We ran r2SCAN meta-GGA on amorphous W39Si23N38 (remark: not checked against measurements; a learned potential made the glass) and found that its mean number of N neighbors of a Si atom (within 2.2 Å) is 2.3.